rhombohedral HgCaBr₂ in R3̄m
functional: GGA-PBEsol
volume per atom: 35 Å³/atom

Ni5Al2 in R-3m
functional: r²SCAN
lowest optical phonon frequency at Γ (imaginary shown as negative): 135.1 cm-1